compound; space group; system; method; remark; result; experiment
monoclinic SnIn2GeSe4; P2/m; -; PET-OMat-S (machine-learned potential); -; "Hill shear modulus 20.42 GPa; E_VRH 53.65 GPa; Poisson's ratio νH in the Hill approximation 0.314; longitudinal sound velocity vl (polycrystalline) 3.550 km/s; transverse wave speed cT in a polycrystalline solid 1.850 km/s; θD^el 209.0 K"; -
rhombohedral Al6Si5; R-3c; -1% uniaxial deformation along [0001]; DFT (LDA); -; calculated bandgap energy 0.57 eV; -
trigonal Al3Cu2Pt; P-3m1; -; vdW-DF-C09; -; near-Fermi-level density of states (DOS, window half-width ≈ 0.2 eV) 0.230 states/eV per atom; -
monoclinic Al4In2N3As3; Cm; keeping the Ga2Al4N3As3 lattice; DFT-r2SCAN; -; ⟨dNN⟩ 2.072 angstrom; -
cubic Zn12Fe; Im-3; -; DFT-HSE06; doubtful: it includes the strain energy of another functional's geometry; ΔHf 0.10 eV atom⁻¹; -
rhombohedral Mn4Pt3; R3; -; PET-OMat-S (machine-learned potential); not the ground state; "Hill shear modulus 55.03 GPa; E_VRH 153.7 GPa; elastic stiffness c11 338.3 GPa; elastic stiffness c12 227.0 GPa; elastic stiffness c13 181.0 GPa; elastic stiffness c33 370.8 GPa"; -
cubic GaTi3C; Pm-3m; +3% biaxial (001) strain at constant perpendicular cell length; PBEsol+SOC; -; near-Fermi-level density of states (DOS, window half-width ≈ 0.2 eV) 0.710 states/eV per atom; -
rhombohedral CS14; R-3m; at 1 gigapascals; r²SCAN+D3(BJ); -; lowest ω_opt(Γ) (< 0 if imaginary) 35.76 cm-1; -
orthorhombic Cd4N2Se; Cmcm; -; DFT-PBEsol; -; near-Fermi-level density of states (DOS, window half-width ≈ 0.4 eV) 0.105 states/eV per atom; -
NbZrSe2Te2; C2/m; -; r²SCAN+D3(BJ); -; bulk modulus B 33 GPa; -
PtGe6S2Se5; C2/m; at 1 GPa; AM05; -; calculated bandgap energy 0.00 eV; -
Nb3Si2; P4/mbm; -; DFT-PBEsol; -; cell volume per atom 15.6 Å³ per atom; -
PbP; P-3m1; -; r²SCAN+D3(BJ); -; "near-Fermi-level density of states (DOS, window half-width ≈ 0.2 eV) 0.563 states/eV per atom; mean Fermi velocity ⟨vF⟩ 7.671 10⁵ m/s"; -
15R-zinc sulfide; -; +4.5% biaxial (0001) strain at constant perpendicular cell length; DFT-r2SCAN; -; effective mass of electrons 0.18 mₑ; unstrained ZnS (hexagonal (C6v)): electron mass 0.28 m_e (single crystal)
monoclinic CH7P7O4; Pc; at 1.5 gigapascals; HSE06+D3(BJ); doubtful; effective mass of electrons 2.26 mₑ; -
orthorhombic ordered InTe0.5S0.5; Ima2; +2.4% biaxial (001) strain at constant perpendicular cell length; DFT-HSE06; -; calculated lowest direct bandgap 0.611 eV; -
tetragonal LiAg2SbTe4; I-42m; -; DFT-PBEsol; -; ΔHf -0.13 eV atom⁻¹; -
hexagonal NiZrMg; P-62m; -; DFT-PBEsol; -; cell volume per atom 16.9 Å³ per atom; -
monoclinic benzene (C6H6); -; at 1.5 gigapascals; mBEEF; doubtful; directional harmonic mean hole mass ⟨1/mh*⟩⁻¹ 2.461 mₑ; -
hexagonal SnAl5Ag12; P-62m; -; DFT-HSE06; -; cell volume per atom 17.3 Å³ per atom; -
FeCoIn; P3m1; -; PET-OMat-S (machine-learned potential); -; ΔHf 0.17 eV atom⁻¹; -
rhombohedral SnNiCu2; R3m; -; DFT-r2SCAN; -; near-Fermi-level density of states (DOS, window half-width ≈ 0.2 eV) 0.402 states/eV per atom; -
monoclinic FeSeO; P2_1/c; -; DFT-HSE06; -; calculated lowest direct bandgap 3.017 eV; -
Hf2V; C2/m; -; DFT-r2SCAN; -; near-Fermi-level density of states (DOS, window half-width ≈ 0.2 eV) 1.070 states/eV per atom; -